Computed values

formula, space group, theory, result
C12H18CuN4O4, No. 4, r2SCAN+rVV10, electric field gradient (EFG) Vzz at copper nuclei -11.1 ×10²¹ V/m²; asymmetry parameter η of the Cu EFG tensor 0.21; Cu NQCC (absolute value) 59.0 MHz; highest nuclear quadrupole resonance frequency of copper 29.7 MHz
Ca2FeRuB2, No. 115, r2SCAN+rVV10, electric field gradient (EFG) Vzz at calcium nuclei -2.70 ×10²¹ V/m²; asymmetry parameter η of the Ca EFG tensor 0.13; Ca NQCC (absolute value) 2.66 MHz; highest nuclear quadrupole resonance frequency of calcium 0.570 MHz; electric field gradient (EFG) Vzz at iron nuclei 6.86 ×10²¹ V/m²; asymmetry parameter η of the Fe EFG tensor 0.00
Ag3UI2F6, No. 12, r2SCAN+U, electric field gradient (EFG) Vzz at iodine nuclei 21.2 ×10²¹ V/m²; asymmetry parameter η of the I EFG tensor 1; I NQCC (absolute value) 353 MHz; highest nuclear quadrupole resonance frequency of iodine 93.5 MHz
PbB2Cl8, C2/c, r2SCAN+rVV10, electric field gradient (EFG) Vzz at lead nuclei 7.29 ×10²¹ V/m²; asymmetry parameter η of the Pb EFG tensor 0.64; electric field gradient (EFG) Vzz at boron nuclei -0.71 ×10²¹ V/m²; asymmetry parameter η of the B EFG tensor 0.56; B NQCC (absolute value) 0.695 MHz; highest nuclear quadrupole resonance frequency of boron 0.366 MHz
Y2RhIrSi2, Pmc21, r2SCAN, electric field gradient (EFG) Vzz at rhodium nuclei 4.87 ×10²¹ V/m²; asymmetry parameter η of the Rh EFG tensor 0.62
NaICl6, No. 15, r2SCAN+rVV10, electric field gradient (EFG) Vzz at sodium nuclei 0.59 ×10²¹ V/m²; asymmetry parameter η of the Na EFG tensor 0.04; Na NQCC (absolute value) 1.49 MHz; highest nuclear quadrupole resonance frequency of sodium 0.745 MHz; electric field gradient (EFG) Vzz at iodine nuclei -2.37 ×10²¹ V/m²; asymmetry parameter η of the I EFG tensor 0.97
CaCdP2O7, No. 2, r2SCAN, electric field gradient (EFG) Vzz at calcium nuclei -2.43 ×10²¹ V/m²; asymmetry parameter η of the Ca EFG tensor 0.95; Ca NQCC (absolute value) 2.40 MHz; highest nuclear quadrupole resonance frequency of calcium 0.463 MHz; electric field gradient (EFG) Vzz at cadmium nuclei -4.31 ×10²¹ V/m²; asymmetry parameter η of the Cd EFG tensor 0.13
Ba2AuS3, No. 71, r2SCAN+rVV10, electric field gradient (EFG) Vzz at barium nuclei -1.71 ×10²¹ V/m²; asymmetry parameter η of the Ba EFG tensor 0.29; Ba NQCC (absolute value) 9.75 MHz; highest nuclear quadrupole resonance frequency of barium 4.94 MHz
SbTeSe4, No. 10, r2SCAN+rVV10, electric field gradient (EFG) Vzz at antimony nuclei 2.02 ×10²¹ V/m²; asymmetry parameter η of the Sb EFG tensor 0.63; Sb NQCC (absolute value) 26.5 MHz; highest nuclear quadrupole resonance frequency of antimony 7.45 MHz; electric field gradient (EFG) Vzz at tellurium nuclei 3.59 ×10²¹ V/m²; asymmetry parameter η of the Te EFG tensor 0.15
CsRbK2V2O7, No. 12, r2SCAN, electric field gradient (EFG) Vzz at vanadium nuclei 3.15 ×10²¹ V/m²; asymmetry parameter η of the V EFG tensor 0.35; V NQCC (absolute value) 3.97 MHz; highest nuclear quadrupole resonance frequency of vanadium 0.839 MHz
Rb3LiMn2Cl8, No. 164, r2SCAN+U+rVV10, electric field gradient (EFG) Vzz at lithium nuclei -0.022 ×10²¹ V/m²; asymmetry parameter η of the Li EFG tensor 0.00; Li NQCC (absolute value) 0.022 MHz; highest nuclear quadrupole resonance frequency of lithium 0.011 MHz; electric field gradient (EFG) Vzz at manganese nuclei -3.67 ×10²¹ V/m²; asymmetry parameter η of the Mn EFG tensor 0.00
Ba3O2F, No. 71, r2SCAN, electric field gradient (EFG) Vzz at oxygen nuclei 0.32 ×10²¹ V/m²; asymmetry parameter η of the O EFG tensor 0.85; O NQCC (absolute value) 0.199 MHz; highest nuclear quadrupole resonance frequency of oxygen 0.054 MHz; electric field gradient (EFG) Vzz at fluorine nuclei 0.23 ×10²¹ V/m²; asymmetry parameter η of the F EFG tensor 0.81
Sr3Ag2Ge3, No. 63, r2SCAN, electric field gradient (EFG) Vzz at silver nuclei 16.9 ×10²¹ V/m²; asymmetry parameter η of the Ag EFG tensor 0.31
Y2Pd3Au3, R32, r2SCAN, electric field gradient (EFG) Vzz at yttrium nuclei -0.88 ×10²¹ V/m²; asymmetry parameter η of the Y EFG tensor 0.00; electric field gradient (EFG) Vzz at palladium nuclei -8.19 ×10²¹ V/m²; asymmetry parameter η of the Pd EFG tensor 0.41; Pd NQCC (absolute value) 131 MHz; highest nuclear quadrupole resonance frequency of palladium 38.0 MHz
YAuZn, No. 194, r2SCAN, electric field gradient (EFG) Vzz at yttrium nuclei -1.83 ×10²¹ V/m²; asymmetry parameter η of the Y EFG tensor 0.00; electric field gradient (EFG) Vzz at zinc nuclei 11.4 ×10²¹ V/m²; asymmetry parameter η of the Zn EFG tensor 0.00; Zn NQCC (absolute value) 33.7 MHz; highest nuclear quadrupole resonance frequency of zinc 10.1 MHz
Sc5Rh4Zn, No. 123, r2SCAN, electric field gradient (EFG) Vzz at zinc nuclei 2.23 ×10²¹ V/m²; asymmetry parameter η of the Zn EFG tensor 0.00; Zn NQCC (absolute value) 6.57 MHz; highest nuclear quadrupole resonance frequency of zinc 1.97 MHz
YbBr3 (ytterbium(III) bromide), No. 148, r2SCAN+rVV10, electric field gradient (EFG) Vzz at bromine nuclei -11.6 ×10²¹ V/m²; asymmetry parameter η of the Br EFG tensor 0.28; Br NQCC (absolute value) 86.4 MHz; highest nuclear quadrupole resonance frequency of bromine 43.8 MHz
Sm2Cu(SO4)2(TeO3)2, P-1, r2SCAN+U, electric field gradient (EFG) Vzz at copper nuclei -18.3 ×10²¹ V/m²; asymmetry parameter η of the Cu EFG tensor 0.32; Cu NQCC (absolute value) 97.5 MHz; highest nuclear quadrupole resonance frequency of copper 49.6 MHz; electric field gradient (EFG) Vzz at tellurium nuclei -49.1 ×10²¹ V/m²; asymmetry parameter η of the Te EFG tensor 0.19
BaS4O13, No. 15, r2SCAN, electric field gradient (EFG) Vzz at barium nuclei 4.60 ×10²¹ V/m²; asymmetry parameter η of the Ba EFG tensor 0.13; Ba NQCC (absolute value) 26.2 MHz; highest nuclear quadrupole resonance frequency of barium 13.2 MHz
Na2Hg(HF2)F4, No. 58, r2SCAN, electric field gradient (EFG) Vzz at sodium nuclei -0.44 ×10²¹ V/m²; asymmetry parameter η of the Na EFG tensor 0.89; Na NQCC (absolute value) 1.12 MHz; highest nuclear quadrupole resonance frequency of sodium 0.627 MHz; electric field gradient (EFG) Vzz at hydrogen nuclei 0.66 ×10²¹ V/m²; asymmetry parameter η of the H EFG tensor 0.10
SrAuScS3, No. 11, r2SCAN, electric field gradient (EFG) Vzz at strontium nuclei -3.62 ×10²¹ V/m²; asymmetry parameter η of the Sr EFG tensor 0.34; Sr NQCC (absolute value) 26.7 MHz; highest nuclear quadrupole resonance frequency of strontium 4.41 MHz; electric field gradient (EFG) Vzz at scandium nuclei -1.26 ×10²¹ V/m²; asymmetry parameter η of the Sc EFG tensor 0.91
MgNi3Si2, No. 194, r2SCAN, electric field gradient (EFG) Vzz at magnesium nuclei -0.17 ×10²¹ V/m²; asymmetry parameter η of the Mg EFG tensor 0.00; Mg NQCC (absolute value) 0.813 MHz; highest nuclear quadrupole resonance frequency of magnesium 0.244 MHz; electric field gradient (EFG) Vzz at silicon nuclei 3.19 ×10²¹ V/m²; asymmetry parameter η of the Si EFG tensor 0.00
La2RuRh3Si4, No. 115, r2SCAN, electric field gradient (EFG) Vzz at lanthanum nuclei -8.92 ×10²¹ V/m²; asymmetry parameter η of the La EFG tensor 0.05; La NQCC (absolute value) 44.5 MHz; highest nuclear quadrupole resonance frequency of lanthanum 9.52 MHz; electric field gradient (EFG) Vzz at ruthenium nuclei 0.92 ×10²¹ V/m²; asymmetry parameter η of the Ru EFG tensor 0.00
Sr2Mn3O8, No. 12, r2SCAN+U, electric field gradient (EFG) Vzz at strontium nuclei -11.6 ×10²¹ V/m²; asymmetry parameter η of the Sr EFG tensor 0.27; Sr NQCC (absolute value) 85.2 MHz; highest nuclear quadrupole resonance frequency of strontium 14.1 MHz
Zr2Ti4Au3N3, C2/c, r2SCAN, electric field gradient (EFG) Vzz at zirconium nuclei 3.84 ×10²¹ V/m²; asymmetry parameter η of the Zr EFG tensor 0.32; Zr NQCC (absolute value) 16.3 MHz; highest nuclear quadrupole resonance frequency of zirconium 4.80 MHz
Mn2Ni5Ge, Pbam, r2SCAN, electric field gradient (EFG) Vzz at manganese nuclei -1.74 ×10²¹ V/m²; asymmetry parameter η of the Mn EFG tensor 0.04; Mn NQCC (absolute value) 13.9 MHz; highest nuclear quadrupole resonance frequency of manganese 4.17 MHz; electric field gradient (EFG) Vzz at germanium nuclei -2.56 ×10²¹ V/m²; asymmetry parameter η of the Ge EFG tensor 0.70
AuTeSe, No. 13, r2SCAN+rVV10, electric field gradient (EFG) Vzz at tellurium nuclei 57.0 ×10²¹ V/m²; asymmetry parameter η of the Te EFG tensor 0.91; electric field gradient (EFG) Vzz at selenium nuclei -15.7 ×10²¹ V/m²; asymmetry parameter η of the Se EFG tensor 0.32
NiAgZn2, P4/mmm, r2SCAN, electric field gradient (EFG) Vzz at nickel nuclei 0.00 ×10²¹ V/m²; electric field gradient (EFG) Vzz at silver nuclei 3.35 ×10²¹ V/m²; asymmetry parameter η of the Ag EFG tensor 0.00; electric field gradient (EFG) Vzz at zinc nuclei 0.22 ×10²¹ V/m²; asymmetry parameter η of the Zn EFG tensor 0.00; Zn NQCC (absolute value) 0.658 MHz
Hf2Cr3Co, No. 12, r2SCAN, electric field gradient (EFG) Vzz at hafnium nuclei -5.79 ×10²¹ V/m²; asymmetry parameter η of the Hf EFG tensor 0.16; Hf NQCC (absolute value) 472 MHz; highest nuclear quadrupole resonance frequency of hafnium 101 MHz; electric field gradient (EFG) Vzz at cobalt nuclei -6.06 ×10²¹ V/m²; asymmetry parameter η of the Co EFG tensor 0.31
BaY(BO3)2, C2/c, r2SCAN, electric field gradient (EFG) Vzz at barium nuclei -6.33 ×10²¹ V/m²; asymmetry parameter η of the Ba EFG tensor 0.62; Ba NQCC (absolute value) 36.1 MHz; highest nuclear quadrupole resonance frequency of barium 19.2 MHz; electric field gradient (EFG) Vzz at yttrium nuclei -5.69 ×10²¹ V/m²; asymmetry parameter η of the Y EFG tensor 0.49
Y5O4(TeO3)2Cl3, No. 12, r2SCAN, electric field gradient (EFG) Vzz at tellurium nuclei -49.3 ×10²¹ V/m²; asymmetry parameter η of the Te EFG tensor 0.17
Mg2ZrPd8, C2/m, r2SCAN, electric field gradient (EFG) Vzz at magnesium nuclei -0.43 ×10²¹ V/m²; asymmetry parameter η of the Mg EFG tensor 0.55; Mg NQCC (absolute value) 2.05 MHz; highest nuclear quadrupole resonance frequency of magnesium 0.582 MHz; electric field gradient (EFG) Vzz at zirconium nuclei 0.91 ×10²¹ V/m²; asymmetry parameter η of the Zr EFG tensor 0.94